1. Ca5Ga2Al3Sn [No. 187]: r2SCAN meta-GGA ε_2^inter(0.5 eV) 28, ε_2^inter(0.75 eV) 24, ε_2^inter(1 eV) 24, ε_2^inter(1.25 eV) 30, ε_2^inter(1.5 eV) 29, ε_2^inter(2 eV) 19
2. NaCl-type gadolinium monotelluride: r2SCAN+rVV10 ε_2^inter(0.5 eV) 5.0, ε_2^inter(0.75 eV) 19, ε_2^inter(1 eV) 28, ε_2^inter(1.25 eV) 18, ε_2^inter(1.5 eV) 7.9, ε_2^inter(2 eV) 3.2
3. MgPd9Ga2 [P4/mmm]: r2SCAN meta-GGA ε_2^inter(3 eV) 12, ε_2^inter(5 eV) 5.5
4. Mg2Au2In [No. 127]: r2SCAN meta-GGA ε_2^inter(3 eV) 5.3, ε_2^inter(5 eV) 2.9
5. Sc2ZrSb3 [I4/mmm]: r2SCAN+rVV10 ε_2^inter(0.5 eV) 13, ε_2^inter(0.75 eV) 12, ε_2^inter(1 eV) 11, ε_2^inter(1.25 eV) 11, ε_2^inter(1.5 eV) 12, ε_2^inter(2 eV) 14
6. Ba3Au2 [R-3c]: r2SCAN meta-GGA ε_2^inter(3 eV) 1.1, ε_2^inter(5 eV) 4.3
7. TiNbMnRu [P4mm]: r2SCAN meta-GGA ε_2^inter(0.5 eV) 52, ε_2^inter(0.75 eV) 19, ε_2^inter(1 eV) 18, ε_2^inter(1.25 eV) 25, ε_2^inter(1.5 eV) 29, ε_2^inter(2 eV) 36
8. LaBi2F11 [No. 72]: r2SCAN meta-GGA ε_2^inter(0.5 eV) 17, ε_2^inter(0.75 eV) 8.4, ε_2^inter(1 eV) 5.2, ε_2^inter(1.25 eV) 0.65, ε_2^inter(1.5 eV) 0.16, ε_2^inter(2 eV) 0.00